Computed values

According to DFT-LDA, WGeSi (space group I4mm) has a ΔH_f of -0.21 eV atom⁻¹.

At the SevenNet-l3i5 (machine-learned potential) level, Ta4GeSi7 (space group Imm2) shows a ΔH_f of -0.35 eV atom⁻¹.

At the DFT-LDA level, Hg2SeS (space group P3m1) (remark: doubtful: it includes the strain energy of another functional's geometry) shows a ΔH_f of -0.25 eV atom⁻¹.

According to DFT-LDA, a 2D sheet of GaInSSe (bilayer, 180° twist, Se on top of S) (remark: doubtful) has a VBM depth below vacuum of 5.94 eV.

According to r²SCAN+D3(BJ), a 2D sheet of Sb2Se2Te (bilayer, parallel stacking, Se over Te) has a theoretical direct gap E_g,dir of 0.746 eV.

At the r2SCAN meta-GGA level, a 2D sheet of ZrSSe (bilayer, parallel stacking, Se over Se) (remark: doubtful) shows an EA of 5.18 eV.

According to HSE06 hybrid DFT, PtMnTeSe (space group Pmma) (1:1 superlattice) (remark: not the ground state) has a highest spin moment of any atom of 4.166 μB.

At the GGA-PBEsol level, WMoP2As2 (space group Cm) shows a mean density of states in a window of roughly ±0.4 eV centred on E_F of 0.228 states/eV per atom.

According to GGA-PBE, In4AlGaAs4Sb2 (space group P3m1) (1 + 1 superlattice) has a theoretical electronic band gap of 0.00 eV.

According to PBE+D3(BJ), SrLaGe4 (space group P6/mmm) (1 + 1 superlattice) has a theoretical electronic band gap of 0.00 eV.

At the GGA-PBE level, NaLiAl2S4 (space group P3m1) (1 + 1 superlattice) shows an average volume per atom of 22.0 Å³ per atom.

At the GGA-PBEsol level, In2ScGaN4 (space group P3m1) (2 + 2 superlattice) shows a density ρ of 5.900 g/cm^3, an average nearest-neighbor distance of 2.051 Å, a unit-cell edge length a of 3.432 Å, a lattice constant c of 22.09 Å, a mean nearest-neighbour (NN) distance of gallium for a coordination number of 4 of 2.026 Å and a mean nearest-neighbour (NN) distance of scandium for a coordination number of 4 of 2.078 Å.

At the r2SCAN meta-GGA level, WMoO6 (space group P4mm) (1:1 superlattice) shows a density ρ of 5.553 g/cm^3, an average nearest-neighbor distance of 1.804 Å, a unit-cell edge length a of 5.277 Å, a lattice constant c of 4.036 Å, a mean nearest-neighbour (NN) distance of tungsten for a coordination number of 5 of 1.862 Å and a mean nearest-neighbour (NN) distance of molybdenum for a coordination number of 5 of 1.853 Å.

At the MACE-MPA-0 (machine-learned potential) level, MgCdO2 (space group P-4m2) shows a ΔH_f of -1.93 eV atom⁻¹.

At the r2SCAN meta-GGA level, a 2D sheet of tungsten(IV) telluride (bilayer, parallel stacking, Te over Te) shows a VBM depth below vacuum of 4.79 eV.

According to LAK, Ni4PtCuFe2 (space group P2/m) (1:1 superlattice) has a mean density of states in a window of roughly ±0.4 eV centred on E_F of 0.730 states/eV per atom, a spin polarisation near the Fermi level of -65.02 % and a highest spin moment of any atom of 3.199 μB.